Compound & Method & Remark & Maximum zone-center phonon frequency (no LO-TO splitting) [1/cm] \\
\hline
Tutton salt Tl$_2$Mn(SO$_4$)$_2$·6H$_2$O & r²SCAN+U+rVV10 & without LO-TO splitting & 3482 \\